Calculated properties

Formula; Symmetry; Theory; Remark; top zone-centre optical mode [cm-1]
FePt6Cd; P4/mmm, tetragonal; SevenNet-l3i5 (machine-learned potential); without LO-TO splitting; 217